According to HSE06 ΔSCF, a Zr atom (bonded to 6 O at 2.03 to 2.31 Å; 2.5 Å from the defect's centre; 4.1 Å into the amorphous ZrO2 from the interface) at an O vacancy (charge +1; spin moment 1 μB; 5.6 Å into the amorphous ZrO2 from the interface) in a stack of a-ZrO<sub>2</sub>-coated a-Al<sub>2</sub>O<sub>3</sub> (remark: atoms' shifts narrowly missed their lab check; one small model of the interface; the mean of any spin-split line; includes a wider rearrangement of the stack) has a core-level Zr 3d binding-energy shift (relative to the same atom without the defect) of -1.43 eV. According to r2SCAN ΔSCF on HSE06 geometries, a Zr atom (bonded to 1 H at 2.04 Å and 6 O at 2.05 to 2.28 Å; bonded to the added H; 1.4 Å into the orthorhombic Hf0.5Zr0.5O2 from the interface) at an O vacancy with added 2 H (charge 0; 0.3 Å into the amorphous SiO2 from the interface) in a stack of orthorhombic Hf<sub>0.5</sub>Zr<sub>0.5</sub>O<sub>2</sub>(100) slab supported on non-crystalline SiO<sub>2</sub> (remark: atoms' shifts narrowly missed their lab check; one small model of the interface; the alloy is an ordered stand-in; atoms move off their sites) has a core-level Zr 3d binding-energy shift (relative to the mean line inside the orthorhombic Hf0.5Zr0.5O2 without the defect) of 0.16 eV. At the HSE06 ΔSCF on r2SCAN geometries level, a vacancy of O next to interstitial H in ZrSiO4 (I41/amd) (charge -1, atom: Zr with 1 H at 1.93 Å and 7 O at 2.17 to 2.53 Å, 1.8 Å from the defect) (remark: such values missed their lab check, which had only other elements) shows a core-level Zr 3d binding-energy shift (relative to the perfect crystal) of -1.66 eV. According to PBEsol ΔSCF on r2SCAN geometries, the Sc–F complex (Sc<sub>Hf</sub>–F<sub>O</sub>) in ordered Hf<sub>0.5</sub>Zr<sub>0.5</sub>O<sub>2</sub> (Pc, No. 7) (polar orthorhombic phase, Hf and Zr in alternate (001) planes, charge -2, on the O site with 2 Zr at 2.04 to 2.16 Å and 1 Hf at 2.13 Å, atom: Zr with 6 O at 2.10 to 2.24 Å and 1 F at 2.20 Å, 2.2 Å from the defect) (remark: such values missed their lab check, which had only other elements; less sure, as charge may have moved towards the hole) has a core-level Zr 3d binding-energy shift (relative to the perfect crystal) of -1.67 eV.